Relaxed structures from a DFT study of W on Hf's site near the interface of monoclinic HfO2(001) on amorphous SiO2

They can include metastable forms and reference structures, such as a clean host or a free molecule. Learned potentials proposed many of the starting structures, and made any amorphous part.

A periodic cell (Hf49O178Si39W, net moment 2 μB), relaxed in HSE06:
267
Lattice="11.4649 0 0 0.1224 11.5557 0 0 0 26.6217" pbc="T T T"
O 10.518 1.822 0.118
O 0.526 4.08 0.067
O 2.88 8.615 0.123
O 7.916 8.776 0.092
O 3.459 11.311 0.102
O 1.18 6.748 0.206
O 6.199 4.181 0.312
O 2.792 2.289 0.517
O 9.656 5.307 0.51
O 0.59 9.325 0.531
O 7.469 0.236 0.641
Hf 5.697 11.399 0.712
O 5.17 7.087 0.988
Hf 9.973 9.011 0.986
W 3.273 6.78 1.075
Hf 0.803 2.234 1.234
Hf 7.796 4.473 1.26
Hf 9.136 0.78 1.414
Hf 4.756 3.22 1.393
Hf 0.116 5.574 1.581
Hf 6.74 7.938 1.644
Hf 2.418 10.102 1.572
O 1.208 0.32 1.79
O 8.331 2.67 1.82
O 3.623 4.868 1.785
O 5.883 9.732 1.91
O 10.636 7.354 2.002
O 5.492 1.453 2.378
O 7.738 6.168 2.435
O 10.138 10.683 2.404
O 0.917 3.798 2.549
O 3.282 8.38 2.614
O 10.841 1.753 2.746
O 1.773 6.314 2.714
O 8.599 8.667 2.707
O 6.328 4.013 2.83
O 3.881 10.967 2.782
O 3.562 2.846 3.239
O 10.332 5.122 3.218
O 8.167 0.559 3.296
O 1.255 9.751 3.285
O 5.955 7.605 3.547
Hf 0.223 0.007 3.664
Hf 7.156 2.284 3.696
Hf 2.664 4.612 3.672
Hf 9.488 6.986 3.701
Hf 4.863 9.346 3.757
Hf 3.988 1.048 4.039
Hf 1.786 7.949 4.146
Hf 8.671 10.293 4.097
Hf 10.873 3.356 4.164
Hf 6.325 5.692 4.176
O 1.95 0.791 4.415
O 8.87 3.045 4.508
O 4.34 5.387 4.492
O 6.667 10.056 4.469
O 11.236 7.56 4.55
O 5.876 1.318 5.048
O 10.553 10.556 5.049
O 1.321 3.638 5.101
O 8.226 5.935 5.106
O 3.661 8.251 5.177
O 11.164 1.471 5.339
O 6.618 3.778 5.389
O 2.07 6.084 5.377
O 8.964 8.386 5.365
O 4.39 10.723 5.353
O 3.61 2.042 5.91
O 1.375 8.976 5.92
O 8.295 11.296 5.933
O 10.509 4.391 5.953
O 5.967 6.576 6.066
Hf 1.608 1.743 6.284
Hf 8.492 4.058 6.344
Hf 10.861 8.624 6.336
Hf 6.297 10.968 6.302
Hf 3.937 6.361 6.373
Hf 9.914 0.42 6.713
Hf 5.329 2.756 6.723
Hf 0.787 5.068 6.778
Hf 7.706 7.35 6.788
Hf 3.123 9.661 6.753
O 2.147 11.448 7.043
O 8.98 2.239 7.133
O 4.369 4.533 7.14
O 6.72 9.122 7.101
O 11.324 6.858 7.225
O 10.889 10.278 7.643
O 6.218 1.054 7.666
O 1.661 3.359 7.712
O 8.58 5.658 7.762
O 4.011 7.958 7.774
O 0.115 1.292 7.949
O 4.795 10.521 7.935
O 7.032 3.627 7.994
O 2.454 5.922 8.022
O 9.364 8.195 8.026
O 8.84 0.085 8.521
O 4.291 2.437 8.544
O 2.019 9.305 8.507
O 11.166 4.71 8.609
O 6.683 7.04 8.683
Hf 7.92 1.873 8.903
Hf 5.678 8.807 8.942
Hf 1.097 11.116 8.874
Hf 3.329 4.21 8.968
Hf 10.24 6.513 9.059
Hf 4.71 0.6 9.289
Hf 0.166 2.898 9.371
Hf 7.109 5.208 9.433
Hf 9.386 9.832 9.357
Hf 2.498 7.556 9.452
O 2.714 0.261 9.667
O 7.399 9.544 9.727
O 9.646 2.441 9.87
O 5.102 4.899 9.857
O 0.534 7.107 9.914
O 11.264 10.137 10.2
O 6.594 0.847 10.257
O 2.027 3.184 10.305
O 8.971 5.377 10.388
O 4.435 7.74 10.392
O 0.473 0.996 10.548
O 7.344 3.294 10.531
O 5.146 10.231 10.514
O 2.838 5.606 10.624
O 9.699 7.916 10.725
O 4.324 1.62 11.072
O 2.118 8.835 11.102
O 8.976 10.953 11.136
O 11.258 3.875 11.248
Hf 2.327 1.213 11.527
O 6.723 6.12 11.515
Hf 9.223 3.629 11.584
Hf 4.717 5.927 11.619
Hf 7.068 10.464 11.602
Hf 0.118 8.254 11.704
Hf 6.136 2.203 11.795
Hf 10.76 11.537 11.829
Hf 3.857 9.469 11.898
Hf 1.56 4.595 12.025
O 3.021 11.141 12.344
Hf 8.412 7.035 12.39
O 7.527 8.763 12.374
O 5.014 3.861 12.482
O 1.464 6.871 12.562
O 11.02 9.839 12.704
O 9.638 1.653 12.796
O 2.547 2.895 12.848
O 7.208 0.676 12.878
O 7.619 3.075 13.041
O 4.005 7.711 12.997
O 9.351 4.951 13.081
O 5.457 10.515 13.085
O 0.688 0.65 13.157
O 10.485 7.076 13.176
O 3.29 5.392 13.258
Si 4.003 3.118 13.54
O 4.782 1.609 13.604
Si 8.251 1.709 13.645
O 0.475 4.781 13.645
Si 2.717 6.881 13.579
Si 10.59 5.585 13.93
Si 5.03 0.059 14.234
O 1.598 9.814 14.264
O 8.056 6.93 14.367
Si 0.815 11.27 14.464
O 3.917 3.548 15.048
O 2.298 7.396 15.056
O 10.775 11.003 15.059
O 3.916 11.064 15.073
O 8.195 1.683 15.268
O 6.134 0.251 15.383
O 10.412 5.381 15.528
Si 1.61 8.788 15.53
O 8.959 9.09 15.575
O 1.497 0.39 15.72
Si 8.21 7.649 15.782
O 11.532 8.634 15.954
Si 10.349 9.757 16.014
Si 6.889 1.385 16.233
Si 2.89 11.114 16.299
O 5.995 2.734 16.445
O 6.759 7.853 16.441
Si 4.605 3.58 16.494
O 2.456 9.583 16.67
O 4.778 5.146 16.824
O 9.004 6.856 16.981
Si 10.241 5.83 17.067
O 3.51 2.948 17.486
O 10.239 10.305 17.512
O 3.39 0.305 17.573
O 0.121 6.565 17.582
O 7.209 0.77 17.691
O 4.553 7.706 17.654
Si 6.058 8.317 17.801
Si 4.172 6.152 17.944
O 6.297 9.903 17.884
O 2.59 5.993 18.103
O 10.013 4.649 18.196
Si 3.057 1.683 18.361
O 1.484 1.709 18.689
Si 7.027 11.083 18.714
Si 1.179 6.363 18.774
Si 10.058 10.577 19.076
O 6.6 7.709 19.217
O 4.903 5.694 19.307
O 10.729 0.37 19.446
O 8.461 10.68 19.369
O 1.32 7.708 19.638
O 3.96 1.734 19.681
Si 10.694 4.366 19.671
O 0.634 5.173 19.719
Si 0.374 1.464 19.845
O 10.744 9.383 19.935
O 5.954 11.411 19.873
O 11.006 2.826 19.995
Si 6.086 6.451 20.091
O 7.326 5.463 20.324
Si 0.725 8.913 20.503
O 1.817 10.119 20.455
Si 4.809 0.803 20.678
O 9.755 4.857 20.893
O 1.179 0.998 21.192
O 5.806 1.75 21.505
Si 8.299 5.026 21.534
O 5.434 6.831 21.535
O 3.797 11.552 21.544
Si 2.195 11.239 21.578
O 5.169 4.209 22.047
O 7.713 3.62 22.145
O 0.558 8.477 22.059
Si 6.219 3.019 22.386
Si 5.025 5.716 22.635
O 8.306 6.217 22.657
O 1.714 10.616 23.016
O 3.575 5.898 23.265
Si 0.751 9.341 23.409
O 6.073 2.452 23.904
O 6.052 5.814 23.877
O 10.776 9.811 23.948
Si 7.423 6.625 23.967
O 7.103 8.179 24.229
O 10.137 0.692 24.349
O 11.248 2.974 24.43
O 1.751 4.643 24.413
O 8.281 10.402 24.503
O 3.556 1.412 24.607
O 1.351 8.436 24.607
Si 3.248 5.156 24.678
O 10.751 5.502 24.756
Si 9.807 10.756 24.807
Si 4.835 2.404 24.919
O 4.183 3.865 24.964
Si 0.352 4.343 25.076
Si 11.108 1.599 25.219
O 8.191 6.062 25.277
Si 7.268 9.405 25.294
O 1.145 1.063 25.675
O 5.949 10.194 25.734
Si 9.721 6.226 25.763
O 3.455 6.108 25.907
Si 2.777 1.083 25.991
O 10.188 7.727 26.008
Si 1.369 8.245 26.202
O 5.243 1.824 26.392
O 9.965 10.744 26.424

A periodic cell (Hf49O178Si39W, charge -1, net moment 3 μB), relaxed in HSE06:
267
Lattice="11.4649 0 0 0.1224 11.5557 0 0 0 26.6217" pbc="T T T"
O 10.501 1.822 0.114
O 0.533 4.084 0.052
O 2.917 8.706 0.052
O 7.948 8.832 0.101
O 3.459 11.336 0.113
O 6.18 4.147 0.307
O 1.231 6.767 0.254
O 2.774 2.308 0.499
O 9.631 5.294 0.518
O 0.602 9.313 0.521
O 7.459 0.258 0.632
Hf 5.685 11.409 0.699
O 5.435 7.012 0.816
W 3.461 6.828 0.875
Hf 9.996 9.013 0.983
Hf 0.79 2.236 1.227
Hf 7.761 4.497 1.266
Hf 9.121 0.798 1.421
Hf 4.716 3.24 1.391
Hf 0.148 5.594 1.595
Hf 2.412 10.091 1.569
Hf 6.789 7.967 1.653
O 1.201 0.323 1.791
O 8.312 2.69 1.831
O 3.605 4.896 1.781
O 5.841 9.736 1.893
O 10.622 7.35 2.003
O 5.475 1.461 2.376
O 10.127 10.702 2.4
O 0.901 3.766 2.544
O 7.752 6.175 2.479
O 3.245 8.371 2.612
O 10.817 1.75 2.747
O 8.631 8.679 2.731
O 6.303 4.032 2.837
O 3.855 10.971 2.794
O 1.538 6.234 2.958
O 3.53 2.842 3.225
O 10.299 5.11 3.217
O 8.143 0.564 3.297
O 1.226 9.746 3.281
O 5.908 7.598 3.523
Hf 0.213 0.005 3.655
Hf 7.138 2.296 3.689
Hf 2.649 4.64 3.662
Hf 9.486 6.974 3.704
Hf 4.827 9.337 3.742
Hf 3.973 1.058 4.027
Hf 1.765 7.932 4.141
Hf 8.659 10.299 4.098
Hf 10.863 3.368 4.151
Hf 6.308 5.71 4.173
O 1.935 0.793 4.423
O 8.855 3.041 4.519
O 4.326 5.391 4.514
O 6.651 10.047 4.467
O 11.204 7.584 4.58
O 5.859 1.32 5.047
O 1.303 3.649 5.108
O 8.213 5.937 5.128
O 10.536 10.563 5.055
O 3.647 8.251 5.187
O 11.151 1.475 5.346
O 6.604 3.778 5.396
O 8.938 8.396 5.389
O 4.373 10.72 5.357
O 2.076 6.099 5.465
O 3.597 2.055 5.909
O 1.359 8.986 5.933
O 8.278 11.306 5.938
O 10.498 4.4 5.959
O 5.961 6.597 6.068
Hf 1.595 1.753 6.276
Hf 8.483 4.065 6.338
Hf 10.848 8.629 6.341
Hf 6.28 10.968 6.29
Hf 3.932 6.365 6.39
Hf 9.902 0.427 6.707
Hf 5.316 2.758 6.718
Hf 3.106 9.662 6.745
Hf 0.779 5.072 6.78
Hf 7.699 7.354 6.791
O 8.972 2.245 7.143
O 6.712 9.13 7.115
O 2.137 11.456 7.052
O 4.371 4.538 7.165
O 11.314 6.864 7.247
O 6.208 1.059 7.668
O 1.653 3.365 7.723
O 10.875 10.291 7.654
O 8.571 5.664 7.781
O 3.999 7.969 7.789
O 4.786 10.528 7.941
O 0.104 1.301 7.956
O 7.023 3.634 8.002
O 9.356 8.201 8.047
O 2.453 5.921 8.067
O 8.826 0.09 8.528
O 4.278 2.433 8.548
O 2.007 9.308 8.52
O 11.152 4.712 8.626
O 6.665 7.04 8.696
Hf 7.911 1.878 8.899
Hf 5.669 8.812 8.941
Hf 1.089 11.121 8.87
Hf 3.324 4.21 8.978
Hf 10.236 6.516 9.064
Hf 4.706 0.601 9.285
Hf 0.161 2.9 9.371
Hf 7.102 5.21 9.433
Hf 9.38 9.842 9.356
Hf 2.492 7.561 9.455
O 2.709 0.258 9.676
O 7.395 9.541 9.739
O 9.639 2.443 9.879
O 5.098 4.896 9.877
O 0.529 7.108 9.933
O 11.255 10.136 10.209
O 6.588 0.845 10.262
O 2.018 3.181 10.316
O 8.958 5.384 10.409
O 4.424 7.74 10.407
O 7.337 3.295 10.537
O 5.141 10.23 10.522
O 0.467 0.994 10.553
O 2.835 5.599 10.652
O 9.696 7.912 10.746
O 4.32 1.627 11.075
O 2.11 8.839 11.12
O 8.972 10.954 11.147
O 11.253 3.878 11.261
Hf 2.324 1.21 11.524
O 6.716 6.125 11.534
Hf 9.218 3.631 11.583
Hf 4.712 5.929 11.631
Hf 7.066 10.456 11.605
Hf 0.118 8.251 11.714
Hf 6.132 2.202 11.794
Hf 10.758 11.532 11.831
Hf 3.852 9.467 11.902
Hf 1.556 4.591 12.032
Hf 8.418 7.031 12.379
O 7.531 8.759 12.387
O 3.027 11.145 12.357
O 5.012 3.856 12.503
O 1.463 6.874 12.583
O 11.023 9.84 12.719
O 9.637 1.646 12.805
O 7.202 0.672 12.886
O 2.541 2.889 12.85
O 7.616 3.071 13.045
O 4.003 7.716 13.014
O 9.353 4.941 13.093
O 5.46 10.502 13.095
O 0.689 0.652 13.16
O 10.49 7.068 13.188
O 3.29 5.392 13.284
Si 3.996 3.102 13.544
O 4.78 1.597 13.605
Si 8.248 1.705 13.645
Si 2.717 6.882 13.596
O 0.478 4.777 13.662
Si 10.59 5.577 13.939
Si 5.032 0.051 14.234
O 1.602 9.819 14.279
O 8.085 6.923 14.37
Si 0.821 11.276 14.467
O 3.881 3.496 15.063
O 2.302 7.403 15.076
O 10.784 11.014 15.071
O 3.922 11.056 15.081
O 8.194 1.68 15.271
O 6.131 0.249 15.391
O 10.41 5.364 15.541
Si 1.617 8.796 15.546
O 8.968 9.099 15.578
O 1.506 0.4 15.722
Si 8.238 7.648 15.777
O 11.538 8.646 15.977
Si 10.356 9.768 16.023
Si 6.887 1.386 16.233
Si 2.897 11.126 16.304
O 5.998 2.74 16.439
O 6.78 7.836 16.427
Si 4.603 3.58 16.488
O 2.46 9.597 16.687
O 4.765 5.16 16.76
O 9.042 6.877 16.988
Si 10.265 5.831 17.076
O 3.539 2.973 17.528
O 10.236 10.322 17.518
O 3.407 0.327 17.569
O 0.167 6.543 17.567
O 7.205 0.776 17.696
O 4.585 7.706 17.663
Si 6.099 8.303 17.794
Si 4.209 6.145 17.924
O 6.345 9.887 17.877
O 2.632 5.996 18.134
O 10.03 4.669 18.224
Si 3.084 1.693 18.381
O 1.511 1.717 18.708
Si 7.04 11.082 18.716
Si 1.209 6.366 18.777
Si 10.072 10.593 19.084
O 4.996 5.64 19.237
O 6.664 7.678 19.191
O 8.476 10.706 19.383
O 10.751 0.383 19.451
O 1.328 7.723 19.622
O 3.986 1.725 19.701
Si 10.72 4.38 19.696
O 0.662 5.182 19.729
Si 0.398 1.471 19.862
O 10.756 9.395 19.935
O 5.947 11.378 19.862
O 11.033 2.836 20.006
Si 6.149 6.411 20.053
O 7.388 5.43 20.314
Si 0.737 8.92 20.504
O 1.83 10.125 20.456
Si 4.833 0.782 20.691
O 9.799 4.865 20.932
O 1.198 0.996 21.208
O 5.864 1.703 21.505
O 5.457 6.802 21.469
Si 8.33 5.008 21.558
Si 2.209 11.231 21.594
O 3.813 11.542 21.557
O 5.255 4.178 21.973
O 0.567 8.471 22.051
O 7.769 3.584 22.154
Si 6.268 2.985 22.381
Si 5.032 5.677 22.558
O 8.286 6.201 22.671
O 1.724 10.597 23.021
O 3.53 5.769 23.062
Si 0.751 9.324 23.415
O 6.004 5.833 23.836
O 6.071 2.444 23.898
O 10.775 9.809 23.928
Si 7.39 6.615 23.982
O 7.106 8.174 24.247
O 10.136 0.686 24.335
O 1.709 4.612 24.337
O 11.209 2.974 24.43
Si 3.213 5.145 24.542
O 8.286 10.399 24.488
O 3.54 1.406 24.588
O 1.329 8.404 24.602
O 10.732 5.501 24.761
Si 9.81 10.751 24.801
Si 4.815 2.409 24.901
O 4.153 3.864 24.895
Si 0.336 4.341 25.066
Si 11.094 1.598 25.218
O 8.164 6.032 25.277
Si 7.275 9.413 25.302
O 3.457 6.219 25.633
O 1.135 1.065 25.665
O 5.956 10.212 25.719
Si 9.695 6.208 25.776
Si 2.771 1.093 25.986
O 10.158 7.71 26.017
Si 1.417 8.238 26.204
O 5.211 1.829 26.374
O 9.981 10.746 26.412

A periodic cell (Hf49O178Si39W, charge -2, net moment 2 μB), relaxed in HSE06:
267
Lattice="11.4649 0 0 0.1224 11.5557 0 0 0 26.6217" pbc="T T T"
O 1.01 6.546 0.03
O 3.468 11.158 0.038
O 10.569 1.786 0.095
O 0.56 3.976 0.11
O 8 8.798 0.124
O 2.977 8.191 0.182
O 6.281 4.132 0.288
O 2.825 2.147 0.544
O 9.726 5.269 0.501
O 0.743 9.187 0.521
W 4.098 6.559 0.593
O 7.503 0.15 0.729
Hf 5.718 11.334 0.733
Hf 10.009 8.965 0.967
Hf 0.847 2.178 1.243
Hf 7.87 4.458 1.255
Hf 9.188 0.759 1.419
Hf 4.808 3.206 1.366
O 3.522 4.811 1.56
Hf 0.184 5.546 1.594
Hf 6.743 7.838 1.642
Hf 2.457 9.997 1.591
O 1.237 0.24 1.786
O 8.397 2.651 1.802
O 5.807 9.607 1.847
O 10.664 7.328 1.985
O 5.387 6.337 2.127
O 5.55 1.453 2.391
O 7.903 6.162 2.412
O 10.171 10.658 2.401
O 0.944 3.725 2.566
O 10.871 1.714 2.741
O 3.292 8.494 2.74
O 8.627 8.67 2.667
O 3.945 11.022 2.72
O 6.392 3.978 2.801
O 1.637 6.26 2.869
O 3.614 2.873 3.198
O 10.353 5.094 3.229
O 8.265 0.586 3.326
O 1.225 9.72 3.271
Hf 2.649 4.629 3.616
Hf 0.372 11.527 3.643
Hf 7.18 2.279 3.687
Hf 9.489 6.968 3.672
O 6.247 7.816 3.767
Hf 4.895 9.338 3.763
Hf 4.018 1.06 3.996
Hf 6.228 5.778 4.006
Hf 10.895 3.349 4.147
Hf 1.812 7.92 4.137
Hf 8.685 10.283 4.064
O 1.973 0.804 4.394
O 6.672 10.266 4.387
O 8.896 3.045 4.502
O 4.297 5.381 4.492
O 11.229 7.586 4.558
O 5.88 1.329 5.053
O 1.348 3.659 5.097
O 8.217 5.932 5.077
O 10.565 10.559 5.054
O 3.7 8.229 5.222
O 11.19 1.474 5.344
O 8.952 8.406 5.348
O 4.38 10.723 5.342
O 6.62 3.755 5.364
O 2.072 6.107 5.438
O 3.621 2.058 5.894
O 10.523 4.39 5.95
O 1.388 8.992 5.921
O 8.318 11.275 5.958
O 5.953 6.533 6.053
Hf 1.631 1.754 6.256
Hf 8.479 4.093 6.28
Hf 10.863 8.639 6.301
Hf 6.312 11.006 6.263
Hf 3.945 6.365 6.371
Hf 9.926 0.438 6.69
Hf 5.34 2.775 6.689
Hf 7.676 7.345 6.701
Hf 3.132 9.662 6.733
Hf 0.79 5.08 6.758
O 6.682 9.122 7.043
O 2.154 11.462 7.043
O 8.976 2.256 7.118
O 4.363 4.529 7.151
O 11.323 6.871 7.224
O 10.896 10.299 7.646
O 6.229 1.077 7.659
O 1.664 3.371 7.715
O 8.577 5.685 7.737
O 4.005 7.969 7.796
O 4.799 10.544 7.929
O 0.121 1.309 7.955
O 7.033 3.655 7.975
O 2.458 5.93 8.048
O 9.359 8.218 8.011
O 8.854 0.11 8.526
O 4.292 2.44 8.545
O 2.022 9.32 8.51
O 11.164 4.725 8.614
O 6.674 7.054 8.661
Hf 7.927 1.894 8.865
Hf 5.682 8.819 8.903
Hf 1.099 11.127 8.855
Hf 3.331 4.214 8.953
Hf 10.235 6.533 9.021
Hf 4.716 0.61 9.266
Hf 9.393 9.849 9.323
Hf 0.169 2.912 9.351
Hf 7.114 5.226 9.384
Hf 2.499 7.568 9.432
O 2.719 0.269 9.673
O 7.402 9.564 9.703
O 5.109 4.919 9.85
O 9.648 2.459 9.868
O 0.526 7.136 9.905
O 6.596 0.857 10.245
O 11.262 10.14 10.201
O 2.025 3.188 10.312
O 8.962 5.387 10.366
O 4.433 7.751 10.396
O 7.34 3.309 10.511
O 5.148 10.238 10.502
O 0.476 1.005 10.551
O 2.836 5.609 10.626
O 9.689 7.922 10.733
O 4.329 1.624 11.076
O 2.112 8.854 11.103
O 8.975 10.964 11.13
O 11.256 3.896 11.247
Hf 2.333 1.221 11.514
O 6.727 6.15 11.525
Hf 9.219 3.66 11.552
Hf 4.724 5.949 11.592
Hf 7.066 10.481 11.571
Hf 0.113 8.275 11.683
Hf 6.14 2.221 11.767
Hf 10.756 11.549 11.812
Hf 3.852 9.483 11.878
Hf 1.563 4.601 12.006
Hf 8.408 7.064 12.383
O 7.529 8.791 12.376
O 3.018 11.154 12.358
O 5.018 3.869 12.47
O 1.456 6.888 12.548
O 11.019 9.859 12.71
O 9.637 1.658 12.797
O 7.198 0.694 12.867
O 2.549 2.905 12.856
O 7.621 3.094 13.025
O 3.996 7.745 13.003
O 9.35 4.974 13.071
O 5.456 10.526 13.072
O 0.667 0.652 13.17
O 3.295 5.411 13.24
O 10.481 7.102 13.19
Si 4.011 3.133 13.53
O 4.775 1.621 13.62
Si 8.245 1.724 13.624
O 0.481 4.8 13.639
Si 2.713 6.894 13.557
Si 10.595 5.601 13.914
Si 5.021 0.063 14.218
O 1.586 9.799 14.262
O 8.032 6.957 14.381
Si 0.792 11.249 14.456
O 3.961 3.606 15.033
O 2.291 7.377 15.048
O 10.765 10.978 15.09
O 3.916 11.056 15.069
O 8.177 1.697 15.253
O 6.128 0.239 15.376
O 10.412 5.382 15.517
Si 1.603 8.765 15.518
O 1.485 0.365 15.715
O 8.945 9.081 15.651
Si 8.188 7.637 15.812
O 11.527 8.602 15.951
Si 10.355 9.731 16.046
Si 6.884 1.371 16.221
Si 2.879 11.091 16.284
O 5.976 2.706 16.473
Si 4.593 3.565 16.501
O 6.751 7.843 16.506
O 2.452 9.559 16.659
O 4.779 5.109 16.916
O 8.974 6.809 16.993
Si 10.227 5.801 17.058
O 3.455 2.904 17.428
O 3.371 0.267 17.573
O 0.083 6.56 17.601
O 10.3 10.262 17.555
O 7.233 0.743 17.67
O 4.521 7.689 17.664
Si 6.018 8.315 17.847
O 6.254 9.906 17.918
Si 4.137 6.142 17.99
O 2.549 5.974 18.099
O 10.019 4.596 18.166
Si 3.035 1.653 18.341
O 1.468 1.67 18.697
Si 7.03 11.081 18.717
Si 1.146 6.353 18.786
Si 10.068 10.545 19.111
O 6.507 7.743 19.295
O 4.813 5.736 19.393
O 8.461 10.644 19.356
O 10.714 0.352 19.484
O 3.96 1.74 19.641
O 1.306 7.696 19.647
Si 10.666 4.337 19.663
O 0.594 5.165 19.73
Si 0.371 1.438 19.87
O 5.995 11.472 19.887
O 11.011 2.807 20.005
O 10.743 9.367 20
Si 5.998 6.487 20.186
O 7.253 5.506 20.361
Si 0.737 8.894 20.546
O 1.822 10.105 20.458
Si 4.811 0.842 20.672
O 9.681 4.817 20.841
O 1.184 0.972 21.209
O 3.688 -0.001 21.511
O 5.746 1.83 21.509
Si 8.257 5.049 21.543
O 5.363 6.859 21.632
Si 2.217 11.217 21.588
O 5.057 4.262 22.136
O 0.626 8.444 22.094
O 7.636 3.662 22.153
Si 6.137 3.084 22.431
O 8.365 6.244 22.639
Si 5.005 5.76 22.786
O 1.796 10.574 23.025
Si 0.845 9.294 23.463
O 3.672 6.042 23.584
O 6.024 2.489 23.93
O 6.178 5.756 23.883
Si 7.512 6.62 23.995
O 10.876 9.796 23.971
O 7.209 8.179 24.215
O 10.195 0.681 24.334
O 11.45 2.939 24.426
O 8.367 10.379 24.53
O 3.572 1.419 24.637
O 1.902 4.734 24.608
O 1.477 8.391 24.634
O 10.805 5.409 24.739
Si 9.89 10.739 24.823
Si 4.827 2.423 24.998
Si 0.473 4.33 25.133
Si 3.367 5.326 25.073
Si 11.188 1.573 25.207
O 4.222 3.892 25.205
O 8.292 6.009 25.257
Si 7.339 9.378 25.328
O 1.179 0.935 25.654
O 6.028 10.217 25.712
Si 9.82 6.185 25.757
Si 2.796 0.972 25.997
O 10.201 7.719 25.957
Si 1.445 8.025 26.221
O 5.284 1.76 26.42
O 10.081 10.725 26.432
O 5.698 7.3 26.588
